Calculated properties

Within DFT (PBEsol), Na₂InBiCl₆ (R3) is found to have an ε(0) of 13.8.
Within DFT-LDA, Na₂InGaS₄ (I4̄2m) is found to have an ε(0) of 7.5.
Li₂AgAsS₄ (I4̄2m) (+3% biaxial strain in the (100) plane) was studied in DFT (PBEsol), where its ε(0) equals 8.7.
Cd₂HgZnS₄ (Pmm2) was studied in DFT (PBEsol) (remark: doubtful), where its ε(0) equals 12.1.
Within DFT (PBEsol), CaAuO₂ (C2/m) (on the lattice of SrAuO2) is found to have an ε(0) of 26.9.
Within PBEsol+D3(BJ)-ATM, cubic Cs₂HfBr₆ is found to have an ε(0) of 6.9.
RbBrF₂ (P6₃/mmc) was studied in DFT (r2SCAN), where its ε(0) equals 5.1.
Within DFT (PBEsol), LiAgSc₂Se₃Te (P1) is found to have an ε(0) of 9.4.